First-principles data

orthorhombic Ga1 Ti5 [Cmmm] was studied in r²SCAN+SOC, where its volume per atom equals 16.6 Å^3/atom. Within PBEsol, trigonal Al3 N1 P2 [P3m1] ((0001) biaxial strain, ε = -2%) is found to have a total energy per atom referenced to zero strain of 8.681 meV/atom and a mean in-plane stress (negative in compression) of -4.229 GPa. orthorhombic Cd3 Te4 Zn1 [Amm2] (under uniaxial strain of +3% in the [100] direction) was studied in PBE0-1/3, where its volume per atom equals 33.7 Å^3/atom. ilmenite-type ZnTiO3 [R-3] (under uniaxial strain of +2.25% in the [0001] direction) was studied in r²SCAN, where its calculated direct band gap equals 3.487 eV. Measurements on unstrained ZnTiO3 (R-3) find a band gap of 3.1 eV. cubic Al1 Co1 Mn1 Pt1 [F-43m] was studied in PBEsol, where its bulk modulus B0 equals 204 GPa. Within SevenNet-0 (machine-learned potential), tetragonal Al4 Fe1 Ru3 [P4/mmm] is found to have a C44 of 79.19 GPa, an isotropic Poisson ratio (VRH) of 0.314, a longitudinal wave velocity of the polycrystalline aggregate of 5.837 km s⁻¹, a shear sound speed (polycrystalline) of 3.041 km s⁻¹ and a θD from elastic constants of 427.4 K. Within r²SCAN, orthorhombic C1 Hf1 N1 Nb1 [Pmma] is found to have a volume per atom of 11.5 Å^3/atom. Within SG4, NbSe4 [P4/mcc] is found to have a formation energy of -0.61 eV/atom. tetragonal Cu2 Nb1 [I4/mmm] was studied in HSE06, where its C33 equals 194.6 GPa, its C44 equals 91.58 GPa, its isotropic Poisson ratio (VRH) equals 0.361, its longitudinal wave velocity of the polycrystalline aggregate equals 4.928 km s⁻¹, its shear sound speed (polycrystalline) equals 2.297 km s⁻¹ and its θD from elastic constants equals 320.0 K. orthorhombic O8 Ta1 V1 Zn3 [Cmc21] was studied in AK13 (remark: doubtful), where its directionally averaged hole effective mass (harmonic mean) equals 2.432 m_0. tetragonal Ti2 W1 [I4/mmm] ((001) plane strained biaxially by +3%, remaining dimensions unchanged) was studied in HSE06, where its calculated electronic band gap equals 0.00 eV. monoclinic Al1 In4 P2 Sb3 [Cm] was studied in BEEF-vdW, where its volume per atom equals 31.3 Å^3/atom. Within r²SCAN, tetragonal In1 Zn2 Zr3 [P4/mmm] is found to have a volume per atom of 19.5 Å^3/atom. rhombohedral Ag2 As3 Cu1 Sr3 [R32] ((10-10) plane strained biaxially by -3%, remaining dimensions unchanged) was studied in PBEsol (remark: without LO-TO splitting), where its top zone-centre optical mode equals 250 cm-1. Within r²SCAN, Mo2WAl9 [Fmmm] is found to have a volume per atom of 14.9 Å^3/atom. WRu3N4 [P3m1] was studied in PBEsol, where its C33 equals 554.3 GPa, its C44 equals 51.96 GPa, its isotropic Poisson ratio (VRH) equals 0.372, its longitudinal wave velocity of the polycrystalline aggregate equals 6.062 km s⁻¹, its shear sound speed (polycrystalline) equals 2.732 km s⁻¹ and its θD from elastic constants equals 414.2 K.